Simulation summary

formula  system  method  remark  segregation energy from the film's middle (negative if favorable) [eV per Sr]
vacuum-separated ZrO₂ (101) slab containing 6 cation planes and constructed from the tetragonal structure (space group P42/nmc)  indices referred to a 3.6 × 3.6 × 5.2 Å cell, clean surfaces, 1 Sr substituting for Zr and 1 O vacancy per 45 Å² surface cell, dopants in the second cation layer from the surface  LDA on r²SCAN+rVV10 geometries  the same calculation in r2SCAN+rVV10 missed its lab check; the doped film is only metastable with the dopants in the middle  -0.817